Computed values

With optB88-vdW//r2SCAN+rVV10, we obtain for WCl5 adsorbed on a full inhibitor layer of bis(dimethylamino)dimethylsilane (bound by SiMe2(NMe2)2 + H* → SiC4H12N* + C2H7N; 2.1 per nm²) on amorphous SiO2 with 4.1 OH per nm² (1.45 nm² cell) (remark: not checked against measurements; one patch of a glass that a learned potential made; the slab has a lower form) a molecular adsorption energy (negative if bound) of -1.13 eV.